DFT results

orthorhombic BaSr3AsGe3 (Pmm2, No. 25) | DFT (r2SCAN) (remark: doubtful: the k-mesh, or the interpolation on it, may be too coarse) | min. optical phonon freq. at Γ (imag. as negative): 41.43 cm-1
monoclinic Mg2C3 (C2/m, No. 12) | DFT (LDA) | min. optical phonon freq. at Γ (imag. as negative): 234.3 cm-1
monoclinic InGa2BSb3P (Cm, No. 8), on the lattice of InGa2BAs3P | PET-OMAD-S (machine-learned potential) | min. optical phonon freq. at Γ (imag. as negative): -38.41 cm-1
tetragonal KGaTe2 (I4/mcm, No. 140) | DFT-PBEsol | min. optical phonon freq. at Γ (imag. as negative): 56.30 cm-1
monoclinic Zn3Al (C2/m, No. 12), -1% biaxial strain in the (010) plane | hybrid DFT (HSE06) | min. optical phonon freq. at Γ (imag. as negative): 78.73 cm-1
triclinic NS2O (P-1, No. 2), at 8 GPa | HSE06+D3(BJ) | min. optical phonon freq. at Γ (imag. as negative): 49.31 cm-1
monoclinic Mg2Pb4S3Se3 (Cm, No. 8) | DFT (r2SCAN) | min. optical phonon freq. at Γ (imag. as negative): 38.54 cm-1
tetragonal WNiIrRh (I-4m2, No. 119) | DFT (r2SCAN) | min. optical phonon freq. at Γ (imag. as negative): 138.6 cm-1
monoclinic SnTiO3 (P21/m, No. 11), +2.4% biaxial strain in the (010) plane | rVV10 | min. optical phonon freq. at Γ (imag. as negative): 54.40 cm-1
tetragonal In2Al2P3As (P-4m2, No. 115), on the lattice of In2Ga2P3As | HSE12s | min. optical phonon freq. at Γ (imag. as negative): 57.34 cm-1
moganite (SiO2) (C2/c, No. 15), +1.5% biaxial strain in the (010) plane | DFT (r2SCAN) | min. optical phonon freq. at Γ (imag. as negative): 57.27 cm-1 | average ε∞: 2.337 | n∞ (orientational average): 1.529 [expt.: unstrained SiO2 (amorphous): electronic permittivity 2.098 (extrapolated from visible refractive index, refractive index dispersion), refractive index 1.46 (infrared)]
Zn2PN3 (Cmc21), +2% uniaxial strain along [100] | DFT-PBEsol | min. optical phonon freq. at Γ (imag. as negative): 127.1 cm-1 | average ε∞: 5.477 | n∞ (orientational average): 2.340
trigonal SrSnSeO6 (P312, No. 149), on the lattice of SrSnTeO6 | PET-OMat-S (machine-learned potential) | min. optical phonon freq. at Γ (imag. as negative): 104.6 cm-1
monoclinic BiSb3S4Te2 (Cm, No. 8) | r2SCAN+D3(BJ) | min. optical phonon freq. at Γ (imag. as negative): 22.24 cm-1
HgTa2O6 (Imm2) | GAM | min. optical phonon freq. at Γ (imag. as negative): -129.9 cm-1
tetragonal SrMgZrPt2 (I-4m2, No. 119) | DFT (r2SCAN) | min. optical phonon freq. at Γ (imag. as negative): 92.91 cm-1